{"compound": "zircon-type yttrium orthovanadate", "system": "Pt at the vanadium position (Pt_V), 25% Pt", "method": "LDA+U", "calculated gap between filled and empty levels [eV]": 0.255}
{"compound": "Ta3Al2C", "space_group": "P4132", "system": "Ni substituting for Al, 1 in 16", "method": "r²SCAN", "calculated gap between filled and empty levels [eV]": 0.000}
{"compound": "ordered Sn₀.₀₆₂₅Ge₀.₅₆₂₅Si₀.₃₇₅", "space_group": "R3m, rhombohedral", "system": "neutral missing Ge atom (V_Ge) (site 2 of 9), 48-atom cell", "method": "HSE", "calculated gap between filled and empty levels [eV]": 0.000}
{"compound": "chalcopyrite ZnGeAs2", "space_group": "I-42d", "system": "Ta substituting for Zn, 1 in 8", "method": "GGA-PBEsol", "remark": "doubtful: the moment doesn't fit the electron count, so bands are partly filled on this k-mesh", "calculated gap between filled and empty levels [eV]": 0.000}